Computed values

C16H16N2O5S (P21) was studied in r²SCAN+rVV10 shifted to the HSE06 gap, where its index of refraction at 30° to the a-axis for a wavelength of 589 nm equals 1.69, its index of refraction at 589 nm for light polarized 39° from the c-axis equals 1.85 and its index of refraction along b at a wavelength of 589 nm equals 1.86.
the neodymium rhodium germanide NdRhGe (Pnma) was studied in r2SCAN meta-GGA, where its Nd 5d PDOS per atom integrated over occupied states equals 2.2, its neodymium 5d band centre (filled states only, Fermi level at zero) equals -2.42 eV, its Rh 4d PDOS per atom integrated over occupied states equals 8.3, its rhodium 4d band centre (filled states only, Fermi level at zero) equals -2.66 eV, its Ge 4s PDOS per atom integrated over occupied states equals 1.3 and its germanium 4s band centre (filled states only, Fermi level at zero) equals -9.08 eV.
Within r2SCAN meta-GGA, BaZn2In2 intermetallic (I4/mmm) is found to have a plasma frequency ωp of 5.32 eV, a √⟨v_F²⟩ of 8.41 ×10⁵ m/s, a product of resistivity and mean free path of 15.1 ×10⁻¹⁶ Ω m², a plasma frequency along the direction where it is lowest of 5.08 eV, a ħω_p (max) of 5.43 eV and a ρλ product along the best axis of 14.1 ×10⁻¹⁶ Ω m².
the thallium chromium selenide TlCr3Se5 (C2/m) was studied in r2SCAN meta-GGA, where its band gap pressure coefficient equals -27.5 meV/GPa, its calculated volumetric deformation potential of the energy gap equals 1.23 eV, its calculated logarithmic volume derivative of the minimum direct bandgap equals 0.30 eV, its volume dependence of the magnetic moment, ∂ln m/∂ln V equals 0.33 and its bulk modulus −V(∂P/∂V) equals 44.9 GPa.
the lanthanum gold arsenide LaAuAs (P63/mmc) was studied in r2SCAN meta-GGA, where its La 5d PDOS per atom integrated over occupied states equals 2.1, its lanthanum 5d band centre (filled states only, Fermi level at zero) equals -3.03 eV, its La 4f PDOS per atom integrated over occupied states equals 0.2, its lanthanum 4f band centre (filled states only, Fermi level at zero) equals -2.56 eV, its Au 5d PDOS per atom integrated over occupied states equals 9.5 and its gold 5d band centre (filled states only, Fermi level at zero) equals -5.18 eV.
Within r2SCAN meta-GGA, ScMn3Ni8 intermetallic (P3m1) is found to have an average atomic basin volume of scandium from Bader analysis of 10.0 Å3, an average atomic basin volume of manganese from Bader analysis of 12.1 Å3 and an average atomic basin volume of nickel from Bader analysis of 12.8 Å3.
the sodium cadmium selenide NaCdSe (P-1) was studied in r²SCAN+rVV10, where its Vzz at the Se nucleus equals 5.50 ×10²¹ V/m² and its η of the EFG at Se equals 0.57.
Within r²SCAN+rVV10, ordered Ba0.25Sr0.75Te (Pm-3m) is found to have a volume of 38.7 A^3/atom.
Ru3Ir (Pmmn) was studied in r2SCAN meta-GGA, where its Ru 4d partial density of states at the Fermi level per eV per Ru atom equals 0.77 and its Ir 5d partial density of states at the Fermi level per eV per Ir atom equals 0.55.
Within r²SCAN+U+rVV10, C3H7CoNO7 (P212121) is found to have a m*_DOS (electrons) of 15 m_e, an effective density of states in the conduction band at 300 K of 1.5e+21 cm^-3, an energy of the next same-spin conduction band above the lowest conduction band of 0.00 eV, a valence-band hole effective mass of 22 m_e, a m*_DOS,h of 13 m_e and a valence-band effective DOS at 300 K of 1.2e+21 cm^-3.
the thallium manganese plutonium chloride Tl2MnPuCl8 (P2/m) was studied in r²SCAN+U+rVV10, where its conduction-band effective mass equals 43.00 m_e.
Within r²SCAN+rVV10 shifted to the HSE06 gap, Sr5P4 (Cmce) is found to have a zero-frequency electronic refractive index of 2.70, an electronic part of the relative permittivity (εel) of 7.27, a n(589 nm) of 3.15, a Δn (long-wavelength limit) of 0.035, a birefringence value (Δn) at λ = 589 nm of 0.132 and an absorption threshold for vertical transitions at α = 1 μm⁻¹ of 1.96 eV.
Within r²SCAN+rVV10, CdBr (C2/m) is found to have an E_form of -0.72 eV per atom.
Within r2SCAN meta-GGA, Ti4CrAl3 intermetallic (P4/mmm) (remark: metallic, and in good metals electrons carry most of the heat) is found to have a K/G of 2.17, a longitudinal sound velocity of 6.81 km s⁻¹, a transverse wave speed cT of 3.64 km s⁻¹, an average speed of sound of 4.06 km s⁻¹, a Debye temperature TD of 484 K and a κL,min of 1.3 W m⁻¹ K⁻¹.
Within r2SCAN meta-GGA, FePt (iron platinum) (C2/m) is found to have an abs. cross section per particle volume (small sphere in water, 400–700 nm) of 13 μm²/μm³ and an abs. cross section per particle volume (small sphere in water, 700–1350 nm) of 4.5 μm²/μm³.
TaWIr6 intermetallic (P4/mmm) was studied in r2SCAN meta-GGA, where its average atomic basin volume of tantalum from Bader analysis equals 11.2 Å3, its average atomic basin volume of tungsten from Bader analysis equals 12.0 Å3 and its average atomic basin volume of iridium from Bader analysis equals 15.7 Å3.
Within r2SCAN meta-GGA, VCr2Ru5 (Fmm2) is found to have an E_form of -0.01 eV per atom.
Within r2SCAN meta-GGA, the copper cobalt selenide Cu2CoSe4 (C2/m) is found to have a Cu 3d PDOS per atom integrated over occupied states of 9.6, a copper 3d band centre (filled states only, Fermi level at zero) of -2.98 eV, a Co 3d PDOS per atom integrated over occupied states of 7.8, a cobalt 3d band centre (filled states only, Fermi level at zero) of -1.96 eV, a Se 4p PDOS per atom integrated over occupied states of 4.5 and a selenium 4p band centre (filled states only, Fermi level at zero) of -3.91 eV.
CsIBr6 (C2/m) was studied in r²SCAN+rVV10, where its conduction-band effective mass equals 0.37 m_e.
KSr4Sb3O12 (Im-3m) was studied in r2SCAN meta-GGA, where its m*_DOS (electrons) equals 0.41 m_e, its effective density of states in the conduction band at 300 K equals 6.5e+18 cm^-3, its energy offset of the second conduction band from the first equals 2.52 eV, its valence-band hole effective mass equals 2.2 m_e, its m*_DOS,h equals 6.3 m_e and its valence-band effective DOS at 300 K equals 4e+20 cm^-3.
Within r2SCAN meta-GGA, the lithium gadolinium rhodium oxide LiGd2RhO6 (P21/c) is found to have a closest Rh–O contact distance of 1.93 Å, a closest Li–O contact distance of 2.01 Å and a closest Gd–O contact distance of 2.27 Å.
Within r²SCAN+rVV10, the radium uranium bromide RaUBr6 (Cc) is found to have an on-site magnetic moment m_U of 1.94 Bohr magnetons.
the rubidium sodium iodide RbNa2I3 (Immm) was studied in r²SCAN+rVV10, where its mean atoms-in-molecules (AIM) charge on Rb equals 0.84 e, its mean atoms-in-molecules (AIM) charge on Na equals 0.86 e and its mean atoms-in-molecules (AIM) charge on I equals -0.86 e.
Sm2SiO4Se (Pbcm) was studied in r2SCAN meta-GGA, where its energy spacing of the two uppermost valence bands equals 0.00 eV.
the chromium indium gallium carbide Cr4InGaC2 (P-6m2) was studied in r2SCAN meta-GGA, where its second-order elastic constant C11 equals 245 GPa, its second-order elastic constant C12 equals 76.4 GPa, its second-order elastic constant C13 equals 52.4 GPa, its second-order elastic constant C33 equals 239 GPa and its second-order elastic constant C44 equals 84.5 GPa.
Within r²SCAN+U, CoIrO4 (Cmmm) is found to have a DOS at EF with SOC of 0.27 per eV per atom.
antiperovskite Co3CuN was studied in r2SCAN meta-GGA, where its on-site magnetic moment m_Co equals 1.57 Bohr magnetons and its on-site magnetic moment m_N equals 0.14 Bohr magnetons.
Within r2SCAN meta-GGA, NaPaOS2 (Cmcm) is found to have a conduction-band effective mass of 6.40 m_e.
C22H28MnN4O6 (P-1) was studied in r²SCAN+rVV10, where its volume equals 8.7 A^3/atom.
WTe2 (P-6m2) was studied in r²SCAN+rVV10, where its m* of holes parallel to the (001) plane equals 0.46 m_e and its hole effective mass along [001] equals 3.7 m_e.
the calcium gallium sulfide CaGa4S7 (Pmn21) was studied in r2SCAN meta-GGA, where its ΔE_hull equals 50 meV per atom, its cohesive energy of the solid equals 3.90 eV per atom and its calculated density equals 3.15 g/cc.
Within r²SCAN+rVV10, the rubidium osmium bromide RbOsBr6 (R-3m) is found to have a ΔE to next VB (same spin) of 0.29 eV.